Q: What does r²SCAN give for the SrCu₃Ge₂(100) surface in C2/m, monoclinic (14.2 Å film)?
A: The E_vac − EF is 3.62 eV.

Task: estimate the r²SCAN result for the SrCuGaN(100) surface in P4/nmm, tetragonal (7.5 Å film).
Answer: E_vac − EF 2.72 eV

Task: estimate the HSE12s result for a (001) film of Sc3GeS2 (about 11 Å thick ({110} on the underlying cubic axes)).
Answer: E_vac − EF 2.46 eV

Task: estimate the r²SCAN result for a (101)-oriented film of TaRu₅Si₄ (about 9 Å thick (on the ordered crystal's own axes), with Ir for the outermost Ru).
Answer: E_vac − EF 4.79 eV

Task: estimate the GGA-PBEsol result for the Ni₃ZnAl₂(110) surface in P4/mmm, tetragonal (4.1 Å film).
Answer: E_vac − EF 4.69 eV

Task: estimate the LDA result for an ultrathin sheet of ScIn₂Se₄ in R3̄m, rhombohedral (1 layer).
Answer: E_vac − EF 4.24 eV

Q: What does HSE give for the CuZnBi(110) surface in F4̄3m, cubic (6.6 Å film) (remark: doubtful)?
A: The E_vac − EF is 4.39 eV.

Task: estimate the HSE result for the SrPtCuAl₅(010) surface in Imm2, orthorhombic (10.9 Å film).
Answer: E_vac − EF 3.91 eV

Q: What does HSE give for the Y₅SnS₄(110) surface in I4/m, tetragonal (12.5 Å film)?
A: The E_vac − EF is 2.10 eV.

Q: What does r²SCAN give for the Ba₂MgAu₆Si(112̄0) surface in R3̄m, rhombohedral (13.5 Å film)?
A: The E_vac − EF is 3.83 eV.

Q: What does r2SCAN+D3(BJ) give for the (10-10) surface of InBiO2 in P63/mmc (11.6 Å film) (remark: doubtful)?
A: The E_vac − EF is 3.86 eV.

Task: estimate the LDA result for the VMn₅Ga₄(110) surface in P4/mmm, tetragonal (6.0 Å film) (remark: doubtful).
Answer: E_vac − EF 4.80 eV

Task: estimate the LDA result for the (110) surface of IrIn2 in Fm-3m (6.7 Å film).
Answer: E_vac − EF 4.66 eV

Task: estimate the r2SCAN+SOC result for the Hf₂WSi₂(100) surface in P4/mbm, tetragonal (16.5 Å film).
Answer: E_vac − EF 4.13 eV

Q: What does r²SCAN give for a (010)-oriented film of WIrCo₂ (about 9 Å thick ({10-10} on the underlying hexagonal axes), with Ni for the outermost Ir) (remark: doubtful)?
A: The E_vac − EF is 4.71 eV.

Task: estimate the r2SCAN+D3(BJ)-ATM result for the Mg₂LaAu₄Zn(112̄0) surface in R3̄m, rhombohedral (11.3 Å film).
Answer: E_vac − EF 3.86 eV

Q: What does r2SCAN+SOC give for the (0001) surface of D019 Co3Pt in P63/mmc (4.1 Å film)?
A: The E_vac − EF is 5.02 eV.

Task: estimate the HSE result for the VInF₃(110) surface in C2/m, monoclinic (11.1 Å film).
Answer: E_vac − EF 3.89 eV

Q: What does r²SCAN give for the ErFe₂B₂(100) surface in I4/mmm, tetragonal (7.1 Å film)?
A: The E_vac − EF is 4.42 eV.

Task: estimate the WC result for the La₂AgCu(110) surface in Pmc2₁, orthorhombic (11.0 Å film).
Answer: E_vac − EF 3.26 eV

Task: estimate the GGA-PBEsol result for the Fe₃Co₃Ni(110) surface in I4mm, tetragonal (8.7 Å film).
Answer: E_vac − EF 4.67 eV

Q: What does HISS give for a sheet of PtV2Se6 in C2/m (1 layer) (remark: doubtful: this k-mesh is coarse for a metal)?
A: The E_vac − EF is 6.30 eV.

Task: estimate the TASK result for a (0001)-oriented film of MgGa₂ (about 10 Å thick, with Al for the outermost Ga) (remark: doubtful).
Answer: E_vac − EF 4.51 eV

Q: What does GGA-PBEsol give for the Pd₄Ag₃Ga(100) surface in I4/mmm, tetragonal (8.3 Å film)?
A: The E_vac − EF is 4.72 eV.

Q: What does r2SCAN-L give for the Hf₂PdSi₂(100) surface in C2/m, monoclinic (13.4 Å film)?
A: The E_vac − EF is 4.13 eV.

Q: What does r2SCAN-L give for the (0001) surface of IrCu2 in P-3m1 (6.3 Å film)?
A: The E_vac − EF is 5.06 eV.

Q: What does LDA give for the Ca₃Al₂Si₂(010) surface in Immm, orthorhombic (6.7 Å film)?
A: The E_vac − EF is 3.37 eV.

Q: What does GGA-PBEsol give for the Sr₂GdO₄(010) surface in Pbam, orthorhombic (5.0 Å film)?
A: The E_vac − EF is 4.00 eV.

Task: estimate the HSE result for a (100)-oriented film of ScHfSn (about 8 Å thick ({110} on the underlying tetragonal axes)).
Answer: E_vac − EF 3.83 eV

Q: What does r²SCAN give for the Sc₂NO(001) surface in C2/c, monoclinic (4.4 Å film)?
A: The E_vac − EF is 2.37 eV.

Q: What does HSE give for the V₅Ni(010) surface in Cmmm, orthorhombic (12.0 Å film)?
A: The E_vac − EF is 4.67 eV.

Task: estimate the r2SCAN-L result for the SrAu₅Zn(100) surface in I4̄m2, tetragonal (7.1 Å film).
Answer: E_vac − EF 4.35 eV